First-principles data

Q: What does r2SCAN give for Ge3Sb4O12 (I-43d)?
A: The formation energy per atom is -1.59 eV per atom.

Task: estimate the r2SCAN result for FeGa5(001) surface (I4/mcm) (2 Ga termination above Fe).
Answer: E_vac − EF 4.41 eV

Task: estimate the r²SCAN+rVV10 with HSE06 band edges result for a C atom occupying an As lattice site in Al2SbAs (I-42d) (in the growth limit that most favours this defect).
Answer: formation energy for EF in the middle of the band gap 1.03 eV

Q: What does r²SCAN with HSE06 band edges give for O vacancy in Pb4O(BO3)(PO4) (P21/c) (site 4e at 0.21 0.72 0.16) (remark: further charges may be stable)?
A: The zero-phonon line for hole capture in charge state 0 is 2.15 eV, the relaxation energy for hole capture in charge state 0 is 0.67 eV, the avg. phonon energy (h⁺ capture at q = 0) is 40 meV, the classical activation energy for non-radiative capture of a hole by the defect with charge 0 is 0.81 eV, the peak emission energy Eem for hole capture at charge 0 (if radiative) is 1.48 eV and the emission FWHM at 300 K for hole capture in charge state 0 is 0.48 eV.

Task: estimate the r2SCAN result for Cs3(B12H12)Cl(01-12) surface (R-3m) (half a plane of Cs2H4 termination above H).
Answer: H surface-atom displacement along the outward normal, referenced to the slab center 0.04 angstrom and Cs surface-atom displacement along the outward normal, referenced to the slab center -0.41 angstrom

Q: What does r2SCAN give for CuMnCrO4(110) surface (Imma) (Cu termination above 2 O)?
A: The E_vac − EF is 4.34 eV.

Task: estimate the r²SCAN+rVV10 result for TlSe-type InTe(100) surface (Te termination above 2 In).
Answer: average surface stress (fxx + fyy)/2 (positive in tension) 0.3 N/m

Task: estimate the r²SCAN+rVV10 result for the (001) surface of Ba2HgS3 (Pnma) (ending in Ba over S, from the bulk band edges).
Answer: ionization energy 4.43 eV

Q: What does r2SCAN give for the (100) surface of B2 VRu (Pm-3m) (ending in Ru over V)?
A: The E_vac − EF is 4.10 eV.

Task: estimate the r²SCAN+rVV10 with HSE06 band edges result for interstitial H in Sn3TeSe8 (R-3m).
Answer: (+1/0) CTL above the VBM 0.29 eV and (+1/0) CTL below the CBM 0.01 eV

Q: What does r2SCAN give for BaMo2(PO4)3 (R-3c)?
A: The formation energy per atom is -2.44 eV per atom.

Q: What does r²SCAN with HSE06 band edges give for an Al atom occupying a Mg lattice site in tilasite (CaMg(AsO4)F) (in the growth limit that most favours this defect)?
A: The formation energy for EF in the middle of the band gap is -0.16 eV.

Q: What does r²SCAN with HSE06 band edges give for Se on S's site in Zn8Se7S (F-43m) (in the growth that favours it most) (remark: Its formation energy is below zero at every Fermi level, so either the crystal takes up this defect in bulk, or a competing phase that would limit it isn't listed)?
A: The formation energy for EF in the middle of the band gap is -0.14 eV.

Q: What does r²SCAN+U give for Rb2Nb6VCl18(01-12) surface (R-3) (Rb termination above Cl)?
A: The surface formation energy is 0.25 J/m2.

Task: estimate the r2SCAN result for a configurationally random alloy of La1.792Lu0.208O3 (Ia-3).
Answer: atomic volume 17.9 Å³/atom

Task: estimate the r2SCAN result for a neutral N-site vacancy in Zr2ON2 (P1) (1a position, fractional coordinates 0.74, 0.76, 0.74, nitrogen-rich environment).
Answer: ΔEf without atomic relaxation 4.21 eV

Task: estimate the r²SCAN+rVV10 result for BiAlO3 (R-3).
Answer: exfoliation energy 17.7 meV/Å², per-atom exfoliation energy 38 meV/atom and monolayer ionization potential 4.83 eV

Task: estimate the r²SCAN+rVV10 result for Ge2Sb2Se5 (P-3m1).
Answer: closest Sb–Se contact distance 2.78 angstrom and closest Ge–Se contact distance 2.79 angstrom

Q: What does r2SCAN give for SrAgGa6(100) surface (P4/mmm) (4 Ga termination above SrAgGa2)?
A: The E_vac − EF is 4.59 eV.

Task: estimate the HSE06 result for SrBi2O4(100) surface (C2/m) (Bi termination above 2 O, from the bulk band edges).
Answer: ionization energy 5.22 eV

Task: estimate the r²SCAN+rVV10 with HSE06 band edges result for a Te atom occupying an I lattice site in ThNI (P4/nmm).
Answer: PL band width W(300 K) for electron capture by the 0 state 0.38 eV

Task: estimate the r2SCAN result for InSiO3(10-10) surface (P-31m) (2 O termination above Si, from the bulk band edges).
Answer: conduction band minimum below the vacuum level 4.21 eV

Task: estimate the r2SCAN result for YRu4B4(101) surface (I4_1/acd) (B termination above Ru).
Answer: surface formation energy 2.41 J/m2

Task: estimate the r2SCAN result for the (101) surface of La2SnO5 (Pnma) (ending in SnO2 over LaO2, from the bulk band edges).
Answer: ionization energy 5.86 eV